DFT results

A dilute Nb solute in hexagonal WC (P-6m2) was studied in DFT (r2SCAN), where its enthalpy of solution of Nb substituting for W equals -0.36 eV, its E_sol(Nb_W) at the solubility limit equals 0.93 eV, its relaxation volume of Nb on the W site equals 2.0 Å3 and its binding energy E_bind of the Nb–vacancy pair (Nb on the W sublattice) equals 0.39 eV.